First-principles data

wurtzite GaN (space group P6_3mc), pair made of F on the N site and F on the N site (F(N)–F(N)), charge +1, spin 1/2, about C1 symmetry, nucleus: Ga with 3 N at 1.93 to 1.96 Å, 3.09 Å from the atom with the most spin by r²SCAN on HSE06 geometries (remark: this charge is never the stable one; the isotropic part lacks core polarization; in a test radical the isotropic part was over 25% off the all-electron value) → Fermi contact term for ⁶⁹Ga 572 MHz, Ga-69 dipolar hyperfine constant A_dip (A∥ = A_iso + 2A_dip) 29.8 MHz
beta-Ga2O3, pair made of Be on the Ga site and F on the O site (Be(Ga)–F(O)), charge +1, spin 1/2, on the Ga site with 4 O at a mean 1.84 Å and the O site with 3 Ga at a mean 1.91 Å, about C1 symmetry, nucleus: Ga with 4 O at 1.82 to 1.87 Å, 3.38 Å from the atom with the most spin by r²SCAN on HSE06 geometries (remark: the isotropic part lacks core polarization; in a test radical the isotropic part was over 25% off the all-electron value) → Fermi contact term for ⁶⁹Ga -31.2 MHz, Ga-69 dipolar hyperfine constant A_dip (A∥ = A_iso + 2A_dip) 0.62 MHz